DFT results

GGA-PBEsol predicts that ScIn2GaAl2N6 (Cm, monoclinic) has a harmonic mean of the directional hole effective masses of 1.978 m0 and an energy of mixing ΔE_mix (reference states: ScGa3Al2N6 and ScIn3Al2N6, both in space group Cm) of 1.108 meV atom⁻¹.